HISS predicts that W on Hf's site next to a vacancy of Hf in monoclinic HfO2 in P21/c (net spin 1 μB at charge -1 and 0 μB at charge -2) (remark: one charge is never the lowest (negative U); such barriers missed their lab check, and real ones can be far lower) has an Eb,n (classical, CC diagram, q = -1 before capture) of 1.37 eV and an electron capture barrier from Marcus theory (initial charge state -1) of 1.14 eV.
optB86b-vdW predicts that a bilayer of ZrSSe (S-Zr-Se from the bottom) on ZrSSe (Se-Zr-S from the bottom) midway between AcB CbA and AcB AcB stacking (atomic planes listed from the bottom, A/B/C for anions and a/b/c for cations) (remark: not checked against measurements; sensitive to the choice of valence shells) has an energy above the AcB CbA stacking of -0.80 meV per unit cell and a d_int (distance between the layers' facing atomic planes) of 3.078 Å.